Crystal	Space group	Case	Functional	Work function Φ [eV]
NbPdZn2	P4/mmm	(110) surface, 6.1 Å film	PBEsol	4.46